crystal	symmetry	system	theory	energy relative to the P4/nmm order with 100% unlike pairs [meV/atom]
ordered W0.5Mo0.5O3	P4/nmm	P4/nmm configuration, 33% heteroatomic pairs	r²SCAN	-1.126